First-principles data

Crystal & Space group & Case & Theory & Remark & Result \\
\hline
monoclinic ZrO2 & P21/c & interstitial F next to interstitial H, charge +1, spin 1/2, about C1 symmetry, nucleus: Zr with 7 O at 2.07 to 2.24 Å, 2.19 Å from the atom with the most spin & PBEsol on HSE06 geometries & - & quadrupole interaction constant eQV_zz/h for zirconium-91 -33.8 MHz; Voronoi spin population of the atom -0.013 electrons \\
HfZrO4 & Pc & Fe on Hf's site, polar orthorhombic phase, Hf and Zr in alternate (001) planes, charge +2, spin 2, about C1 symmetry, nucleus: Zr with 7 O at 2.01 to 2.35 Å, 3.28 Å from the atom with the most spin & DFT-HSE06 & not checked against measurements; a lower, rearranged state exists; the ground state is unsure & quadrupole interaction constant eQV_zz/h for zirconium-91 32.9 MHz; η$_{Q}$ 0.53 \\